{"formula": "ScNbPt2Sn2", "sg": "Pmn21", "case": "(100) surface, 4.4 Å film", "xc": "HSEsol", "IP [eV]": 4.38}
{"formula": "Nb3 Rh1", "sg": "Pm-3n", "xc": "r2SCAN", "a [angstrom]": 5.146, "density [g/cm3]": 9.300, "mean NN distance [angstrom]": 2.649, "Rh–neighbour distance averaged over the 12 closest atoms [angstrom]": 2.877, "measured": "a = 5.132 Å (W3O type (cP8), polycrystal, X-ray diffraction)"}